Calculated properties

| Formula | Case | Theory | Remark | Core-level Mg 2p3/2 binding energy (from the vacuum level of the adsorbate-free surface, calibrated to one measured line) [eV] |
|---|---|---|---|---|
| clean (100) surface of MgO | surface Mg atom (bonded to 5 O, and to F of the adsorbate; 0.1 Å above the adsorbate-free surface's top heavy atom; one of 4 alike) beside the adsorbed product of the step WF6 → WF5* + F*, at a coverage of 0.71/nm² | HSE06 ΔSCF on r²SCAN+rVV10 geometries | its lab check passed, but had no case like this; its calibration, in a metal, may not carry over; the product may have lower forms | 53.87 |
| (0001) surface of β-Si3N4 with OH and NH coverages of 6.0 and 6.0 nm⁻² | Mg atom (bonded to 10 C, and to O of the surface) of intact adsorbed MgCp2, at a coverage of 0.67/nm² | r²SCAN ΔSCF on r²SCAN+rVV10 geometries | its lab check passed, but had no case like this; the surface is metastable, as it has a lower form; its calibration, in a metal, may not carry over | 56.41 |